Simulation summary

When Ta at the Hf position (TaHf) in orthorhombic HfO₂ (No. 29) (net spin 0 μB at charge -3 and 1 μB at charge -4) is calculated with HSE (remark: such values missed their lab check), the relaxation energy (charge -3, from the geometry of charge -4) is 1.22 eV, the Huang Rhys factor (charge -3, from the geometry of charge -4) is 58, the effective phonon energy (charge -3, along the -3/-4 configuration coordinate) is 17 meV, the relaxation energy (charge -4, from the geometry of charge -3) is 0.95 eV, the Huang Rhys factor (charge -4, from the geometry of charge -3) is 50 and the effective phonon energy (charge -4, along the -3/-4 configuration coordinate) is 14 meV.